Computed values

Task: estimate the r2SCAN meta-GGA result for a neutral Ru monovacancy in SRO in #167 (30 atoms/cell).
Answer: average outward breathing displacement of the defect's nearest neighbours 0.128 Å and max. displacement of host atoms 0.249 Å

Task: estimate the PET-MAD-S 1.6+D3(BJ) (machine-learned potential) result for a sheet of GaSF in R3m (1 layer).
Answer: cleavage energy Ecl 0.48 J/m^2

Q: What does PET-OMat-S (machine-learned potential) give for the neutral N interstitial in CaScS2 in #166 (28-atom supercell, referenced to the pure elements)?
A: The formation energy E_f is 0.88 eV.

Q: What does DFT-LDA give for CoPtCu2 (100) in #119 (5.5 Å thick film)?
A: The electronic density of states near the Fermi level (within about 0.2 eV) is 1.314 states/eV per atom, the spin polarization near the Fermi level is -71.98 % and the max. atomic spin moment ms is 1.874 Bohr magnetons.

Q: What does r²SCAN+rVV10 give for cubic zirconium nitride?
A: The electronic density of states near the Fermi level (within about 0.4 eV) is 0.313 states/eV per atom.

Q: What does DFT (PBEsol) give for a neutral Fe-on-Hf antisite in HfFe2Al in #123 (32 atoms/cell)?
A: The electronic density of states near the Fermi level (within about 0.4 eV) is 0.976 states/eV per atom, the spin polarization near the Fermi level is -25.71 % and the max. atomic spin moment ms is 2.054 Bohr magnetons.

Q: What does r2SCAN meta-GGA give for Au substituting for Cu (next to 6 Al and 6 Cu) in AgCu4Al3 in P3m1 (25% Au)?
A: The electronic density of states near the Fermi level (within about 0.4 eV) is 0.272 states/eV per atom.

Q: What does MVS give for LuSBr in #59?
A: The calculated widest DOS gap near the Fermi level EF is 3.589 eV and the calculated E_gap (HOMO-LUMO) is 3.589 eV.

Q: What does HISS give for InGaSe3 (010) in #9 (6.0 Å thick film)?
A: The E_vac − E_VBM is 6.84 eV.

Task: estimate the DFT (PBEsol) result for Ni4CuSe8 in #216.
Answer: electronic density of states near the Fermi level (within about 0.4 eV) 0.601 states/eV per atom, GH 18.68 GPa, VRH Young's modulus 51.10 GPa, c11 86.04 GPa, c12 53.79 GPa and c44 20.61 GPa

Q: What does r2SCAN meta-GGA give for an As-for-Ge substitution (next to 1 C) in Ge5Si9C2 in #25 (1 in every 20 substituted)?
A: The ΔE_sub is 0.58 eV.

Task: estimate the r2SCAN meta-GGA result for a neutral Al monovacancy (site 3 of 5) in La2AgAl7 in #115 (40-atom supercell, referenced to the pure elements).
Answer: formation energy E_f 0.86 eV